| crystal | system | method | remark | O 1s XPS binding energy shift (initial-state approximation) referenced to the mean of all O sites in the defect-free film [eV] | initial-state oxygen 1s core-electron binding energy minus that of the same atom without the defect [eV] |
|---|---|---|---|---|---|
| amorphous InGaZnO4 of low density (5.24 g/cm³) | O atom (bonded to 2 In and 1 Zn; 3.86 Å from the defect) at an O vacancy (charge +2; the missing O was bonded to 1 In, 1 Ga and 1 Zn; nearest metals Ga at 2.4 Å, In at 2.5 Å, Zn at 2.6 Å, Ga at 2.8 Å and Zn at 3.3 Å) | r²SCAN | not checked against measurements; a learned potential made the glass; without the cell's charged background, about 0.2 eV higher per unit of positive charge; with the core hole its sign may differ | -0.20 | -0.03 |
| non-crystalline In–Ga–Zn oxide with [In]:[Ga]:[Zn] = 2:1:3 | O atom (neighbours Ga at 1.84 Å (which has 4 O), Zn at 1.87 Å (4 O), In at 2.19 Å (6 O); 2.65 Å from the defect) at an O vacancy (charge +2; the missing O was bonded to 2 In and 1 Zn; nearest metals In at 2.3 Å, In at 2.5 Å, Zn at 2.8 Å, Ga at 2.9 Å and Ga at 3.0 Å) | r²SCAN | not checked against measurements; a learned potential made the glass; without the cell's charged background, about 0.2 eV higher per unit of positive charge; with the core hole its sign may differ | 0.20 | -0.64 |
| amorphous In-Ga-Zn oxide (In:Ga:Zn = 1:2:1) | O atom (neighbours Ga at 1.85 Å (which has 4 O), Ga at 1.87 Å (4 O), Zn at 1.92 Å (3 O); 2.66 Å from the defect) at an O vacancy holding one H (charge +1; as H on metal; the missing O was bonded to 2 In, 1 Ga and 1 Zn; nearest metals Zn at 2.0 Å, In at 2.2 Å, In at 2.3 Å, Ga at 2.5 Å and In at 3.3 Å) | r²SCAN | not checked against measurements; a learned potential made the glass; without the cell's charged background, about 0.2 eV higher per unit of positive charge; with the core hole its sign may differ | 0.29 | 0.41 |
| non-crystalline In–Ga–Zn oxide with [In]:[Ga]:[Zn] = 3:2:1 | O atom (of a hydroxyl; neighbours Ga at 2.04 Å (which has 5 O), In at 2.23 Å (6 O), In at 2.32 Å (6 O); H at 0.969 Å; 0.97 Å from the defect) at interstitial H (charge -1; as a hydroxyl; nearest metals Ga at 2.5 Å, In at 2.7 Å, In at 2.9 Å, In at 2.9 Å and In at 3.0 Å) | r²SCAN | not checked against measurements; a learned potential made the glass; it may ionize in a larger cell; metals trap two of the electrons, and in HSE06 such forms are almost never as stable as charge +1; includes a lasting rearrangement of the glass; without the cell's charged background, about 0.2 eV higher per unit of positive charge; with the core hole its sign may differ | 1.11 | 1.58 |
| amorphous gallium zinc oxide with an atomic Ga:Zn ratio of 1:5 | O atom (bonded to 1 Ga and 3 Zn; 2.73 Å from the defect) at an O vacancy (charge +2; the missing O was bonded to 1 Ga and 2 Zn; nearest metals Ga at 2.4 Å, Zn at 2.7 Å, Zn at 2.7 Å, Zn at 2.7 Å and Zn at 2.8 Å) | r²SCAN | not checked against measurements; a learned potential made the glass; without the cell's charged background, about 0.2 eV higher per unit of positive charge; with the core hole its sign may differ | 0.11 | 0.28 |
| non-crystalline In–Ga–Zn oxide with [In]:[Ga]:[Zn] = 1:1:2 | O atom (bonded to 2 In and 1 Zn; to 3 In and 1 Zn without the defect; 3.72 Å from the defect) at an O vacancy holding two H (charge 0; as two H on metals; the missing O was bonded to 2 In and 2 Zn; nearest metals Zn at 1.8 Å, In at 2.2 Å, In at 2.4 Å, Zn at 2.6 Å and Ga at 3.3 Å) | r²SCAN | not checked against measurements; a learned potential made the glass; with the core hole its sign may differ | 0.36 | 0.18 |
| non-crystalline In–Ga–Zn oxide with [In]:[Ga]:[Zn] = 1:4:1 | O atom (bonded to 1 In, 1 Ga and 2 Zn; 2.81 Å from the defect) at interstitial H (charge -1; as H on metal; nearest metals In at 1.9 Å, Ga at 1.9 Å, Zn at 2.6 Å, Ga at 2.8 Å and Zn at 3.1 Å) | r²SCAN | not checked against measurements; a learned potential made the glass; usually not the lowest form at this charge; includes a lasting rearrangement of the glass; without the cell's charged background, about 0.2 eV higher per unit of positive charge; with the core hole its sign may differ | 0.07 | 0.06 |
| amorphous indium zinc oxide with an atomic In:Zn ratio of 2:1 | O atom (bonded to 2 In and 2 Zn; 3.80 Å from the defect) at interstitial H (charge -1; as H on metal; nearest metals In at 1.8 Å, In at 1.9 Å, Zn at 2.9 Å, In at 3.0 Å and In at 3.2 Å) | r²SCAN | not checked against measurements; a learned potential made the glass; usually not the lowest form at this charge; without the cell's charged background, about 0.2 eV higher per unit of positive charge; with the core hole its sign may differ | -0.07 | 0.07 |
| amorphous indium zinc oxide with an atomic In:Zn ratio of 1:2 | O atom (bonded to 2 In and 2 Zn; to 2 In and 3 Zn without the defect; 3.30 Å from the defect) at an O vacancy (charge 0; the missing O was bonded to 1 In and 3 Zn; nearest metals Zn at 1.7 Å, In at 2.4 Å, Zn at 2.4 Å, Zn at 2.7 Å and Zn at 3.0 Å) | r²SCAN | not checked against measurements; a learned potential made the glass; with the core hole its sign may differ | -0.04 | -0.28 |
| amorphous In-Ga oxide (In:Ga = 2:1) | O atom (bonded to 3 In and 1 Ga; 2.30 Å from the defect) at an O vacancy (charge 0; the missing O was bonded to 2 In and 1 Ga; nearest metals In at 1.7 Å, In at 1.9 Å, Ga at 2.0 Å, In at 3.6 Å and In at 3.8 Å) | r²SCAN | not checked against measurements; a learned potential made the glass; with the core hole its sign may differ | 0.34 | -0.01 |
| non-crystalline In–Ga–Zn oxide with [In]:[Ga]:[Zn] = 4:1:1 | O atom (bonded to 3 In; 3.85 Å from the defect) at interstitial H (charge +1; as a hydroxyl; nearest metals Zn at 2.4 Å, Zn at 2.5 Å, In at 2.6 Å, Ga at 2.6 Å and Ga at 2.8 Å) | r²SCAN | not checked against measurements; a learned potential made the glass; without the cell's charged background, about 0.2 eV higher per unit of positive charge; with the core hole its sign may differ | -0.11 | 0.03 |
| non-crystalline In–Ga–Zn oxide with [In]:[Ga]:[Zn] = 2:3:1 | O atom (bonded to 3 In and 1 Ga; to 2 In and 1 Ga without the defect; 2.48 Å from the defect) at an O vacancy holding one H (charge -1; as H on metal; the missing O was bonded to 1 In, 2 Ga and 1 Zn; nearest metals Ga at 1.6 Å, Ga at 1.8 Å, Zn at 2.5 Å, In at 2.8 Å and Ga at 3.3 Å) | r²SCAN | not checked against measurements; a learned potential made the glass; metals trap two of the electrons, and in HSE06 such forms are almost never as stable as charge +1; without the cell's charged background, about 0.2 eV higher per unit of positive charge; with the core hole its sign may differ | -0.05 | -0.40 |
| amorphous gallium zinc oxide with an atomic Ga:Zn ratio of 2:1 | O atom (bonded to 2 Ga and 1 Zn; 2.86 Å from the defect) at an O vacancy holding two H (charge +2; as one H on metal and a hydroxyl; the missing O was bonded to 2 Ga and 1 Zn; nearest metals Ga at 1.8 Å, Ga at 1.9 Å, Zn at 3.2 Å, Ga at 3.4 Å and Ga at 3.5 Å) | r²SCAN | not checked against measurements; a learned potential made the glass; without the cell's charged background, about 0.2 eV higher per unit of positive charge; with the core hole its sign may differ | 0.03 | 0.15 |
| amorphous indium gallium oxide with an atomic In:Ga ratio of 1:2 | O atom (bonded to 3 In; 3.08 Å from the defect) at an O vacancy holding one H (charge +1; as H on metal; the missing O was bonded to 1 In and 2 Ga; nearest metals Ga at 1.7 Å, In at 2.2 Å, Ga at 2.4 Å, In at 3.2 Å and Ga at 3.6 Å) | r²SCAN | not checked against measurements; a learned potential made the glass; without the cell's charged background, about 0.2 eV higher per unit of positive charge; with the core hole its sign may differ | -0.50 | 0.03 |
| amorphous gallium zinc oxide with an atomic Ga:Zn ratio of 1:1 | O atom (bonded to 1 Ga and 3 Zn; to 1 Ga and 2 Zn without the defect; 2.84 Å from the defect) at interstitial H (charge -1; as H on metal; nearest metals Zn at 1.6 Å, Ga at 2.1 Å, Ga at 2.4 Å, Zn at 3.0 Å and Zn at 3.1 Å) | r²SCAN | not checked against measurements; a learned potential made the glass; usually not the lowest form at this charge; without the cell's charged background, about 0.2 eV higher per unit of positive charge; with the core hole its sign may differ | -0.35 | 0.18 |
| amorphous indium zinc oxide with an atomic In:Zn ratio of 5:1 | O atom (bonded to 4 In; 3.48 Å from the defect) at interstitial H (charge +1; as a hydroxyl; nearest metals In at 2.6 Å, In at 2.7 Å, In at 2.7 Å, In at 2.8 Å and In at 2.8 Å) | r²SCAN | not checked against measurements; a learned potential made the glass; without the cell's charged background, about 0.2 eV higher per unit of positive charge; with the core hole its sign may differ | 0.14 | 0.15 |